r2SCAN predicts that YMgInGa [Pmmm] has a 11 component of the elastic stiffness tensor in Voigt notation of 128 GPa, a 12 component of the elastic stiffness tensor in Voigt notation of 39.4 GPa, a 13 component of the elastic stiffness tensor in Voigt notation of 40.2 GPa, a 22 component of the elastic stiffness tensor in Voigt notation of 116 GPa, a 23 component of the elastic stiffness tensor in Voigt notation of 23.2 GPa and a 33 component of the elastic stiffness tensor in Voigt notation of 114 GPa.
r2SCAN predicts that Mn2Rh5GeB2 [P4/mbm] has an EFG tensor eigenvalue V<sub>zz</sub> for Mn of -1.98 ×10²¹ V/m², an EFG asymmetry (Mn) of 0.68, a size of the Mn NMR quadrupolar coupling C<sub>Q</sub> of 15.8 MHz, a highest Mn NQR frequency of 4.40 MHz, an EFG tensor eigenvalue V<sub>zz</sub> for Ge of 9.31 ×10²¹ V/m² and an EFG asymmetry (Ge) of 0.00.
r²SCAN+rVV10 predicts that Rb3SF [P4/mbm] has an energy above hull (E<sub>hull</sub>) of 18 meV per atom, an atomisation energy per atom of 3.18 eV atom⁻¹ and a volumetric mass density of 3.50 g/cm3.
r²SCAN+rVV10 gives SrCaAuBi [F-43m] a 11 component of the elastic stiffness tensor in Voigt notation of 92.9 GPa, a 12 component of the elastic stiffness tensor in Voigt notation of 19.8 GPa and a 44 component of the elastic stiffness tensor in Voigt notation of 15.6 GPa.
HSE06 predicts that Ru<sub>3</sub>Se<sub>8</sub> [R-3] has a max. abs. magnetic moment per Ru atom (within atomic spheres) of 0.49 Bohr magnetons.
r²SCAN+U predicts that NiCoV<sub>4</sub>O<sub>12</sub> [P1] has an effective density of states in the valence band at 300 K of 3.1e+20 cm⁻³, an E(VB) − E(VB−1) in the spin channel of the valence-band maximum of 0.10 eV and an energy spacing ΔE between the α- and β-spin valence-band tops of 0.38 eV.
r²SCAN+rVV10 gives Ba2AuTe3 [Cmcm] a density of states at the Fermi energy of 0.43 per eV per atom.
r2SCAN gives Zr2Au [I4/mmm] a density of states at the Fermi energy of 0.42 per eV per atom.
HSE06 gives TiVO<sub>3</sub> [R-3] a calculated bandgap of 1.65 eV.
r²SCAN+rVV10 gives Na<sub>3</sub>NdHo<sub>2</sub>Se<sub>6</sub> [C2/m] a V/N of 25.5 Å3/atom.
r²SCAN+rVV10 predicts that K<sub>2</sub>U<sub>2</sub>HfSe<sub>6</sub> [C2/m] has a V/N of 30.7 Å3/atom.
r2SCAN gives Cm<sub>2</sub>Ti<sub>2</sub>O<sub>5</sub>S<sub>2</sub> [I4/mmm] a hole eff. mass (ab plane) of 0.58 m_0.
r2SCAN predicts that Pd2PtAu6 [C2/m] has a density of states at the Fermi energy of 0.32 per eV per atom.
r2SCAN predicts that BaO6H4 [P1] has a hole mass along an axis tilted 9° from [111] of 9.7 m_0 and a hole mass along an axis tilted 18° from [11−1] of 19 m_0.
HSE06 predicts that NaTiNbSe<sub>4</sub> [Cm] has a calculated bandgap of 0.30 eV.
r2SCAN predicts that Ni<sub>7</sub>Pt<sub>4</sub>Ge [Cm] has a N(E<sub>F</sub>) with SOC of 0.83 per eV per atom.
r2SCAN predicts that Cu3Au-type ScIr<sub>3</sub> has a CIELAB lightness L* of 86, an a* (CIELAB colour) of -7, a b* value of 12 and a chroma (C*<sub>ab</sub>) of 14.
r2SCAN predicts that BaSrZn2Ge2 [P-3m1] has a CIELAB lightness L* of 74, an a* (CIELAB colour) of -2, a b* value of 13 and a chroma (C*<sub>ab</sub>) of 13.
r2SCAN gives K<sub>2</sub>CdPt<sub>2</sub>O<sub>6</sub> [C2/m] a K 3p orbital occupancy per atom of 5.9, an occupied K 3p band center relative to the valence band maximum of -13.02 eV, a Cd 4d orbital occupancy per atom of 9.9, an occupied Cd 4d band center relative to the valence band maximum of -6.73 eV, a Pt 5d orbital occupancy per atom of 7.7 and an occupied Pt 5d band center relative to the valence band maximum of -3.43 eV.
r2SCAN predicts that SrEuNb<sub>4</sub>O<sub>12</sub> [Amm2] has a magnetisation μ<sub>0M</sub> of 0.32 T and a spin polarization at the Fermi level of 67 %.
HSE06 predicts that K<sub>2</sub>Li<sub>2</sub>TiSe<sub>4</sub> [I-42m] has a calculated smallest direct band-gap energy E<sub>g</sub>,dir of 3.42 eV and a calculated band gap including spin-orbit coupling of 3.21 eV.
r2SCAN gives CuAl<sub>3</sub>As<sub>2</sub>Se<sub>2</sub> [P-4m2] a shear modulus of 36.9 GPa, an E-modulus of 95.0 GPa, a Poisson ratio (ν) of 0.29, a volumetric mass density of 4.22 g/cm3, a hydrostatic bulk modulus of 73.8 GPa and a universal anisotropy index A^U of 0.59.
r2SCAN gives Cs<sub>2</sub>AcPu<sub>2</sub>O<sub>7</sub> [P1] an E(VB) − E(VB−1) in the spin channel of the valence-band maximum of 0.05 eV.
r²SCAN+U predicts that Pu<sub>2</sub>Te<sub>4</sub>O<sub>11</sub>Cl<sub>2</sub> [P-1] has a nearest-neighbour bond length d(Te–O) of 1.84 Å, a nearest-neighbour bond length d(Pu–O) of 2.15 Å and a nearest-neighbour bond length d(Te–Cl) of 2.79 Å.
r2SCAN predicts that TiVSb [I4/mmm] has a plasma frequency of 2.74 eV, an rms Fermi velocity ⟨v_F²⟩^(1/2) of 2.93 ×10⁵ m/s, a ρ·λ of 20.0 ×10⁻¹⁶ Ω m², a smallest principal plasma frequency of 2.23 eV, a maximum plasma frequency of 2.96 eV and a figure of merit ρλ along the optimal transport axis of 17.3 ×10⁻¹⁶ Ω m².
r2SCAN predicts that Fe<sub>3</sub>Ni<sub>4</sub>Pt<sub>4</sub> [Immm] has a magnetisation μ<sub>0M</sub> of 1.15 T and a spin polarization at the Fermi level of -61 %.
r²SCAN+rVV10 gives Cu<sub>2</sub>TeBr [P4mm] a λ<sub>dip</sub> (reflectance) of 480 nm and a R at the reflectance dip of 14 %.
r²SCAN+U+rVV10 predicts that KAgCrCl6 [C2] has a hole mass along the b-axis of 8.1 m_0 and a m<sub>h</sub> at 15° to [100] of 25 m_0.
HSE06 gives Tm<sub>2</sub>YIn<sub>3</sub>Te<sub>6</sub> [C2/m] (remark: 4f levels left out) a calculated smallest direct band-gap energy E<sub>g</sub>,dir of 0.83 eV.
r²SCAN+U shifted to the HSE06 gap predicts that Ra<sub>2</sub>YWO<sub>6</sub> [R-3m] has a refractive index in the long-wavelength limit of 2.30, a high-frequency dielectric constant ε<sub>∞</sub> of 5.28, an index of refraction at 589 nm of 2.01, an optical birefringence (λ → ∞) of 0.089, a double refraction for 589 nm light of 0.229 and a direct absorption onset at α = 1 μm⁻¹ of 1.29 eV.
r2SCAN gives NaEuCoH<sub>6</sub> [F-43m] a volume-normalised absorption cross-section of a small spherical particle in water over 400–700 nm of 2.4 μm²/μm³ and a volume-normalised absorption cross-section of a small spherical particle in water over 700–1350 nm of 4.6 μm²/μm³.
r²SCAN+rVV10 gives C<sub>19</sub>H<sub>12</sub>INO [P2<sub>1</sub>] a conduction-band effective mass of 7.50 m_0.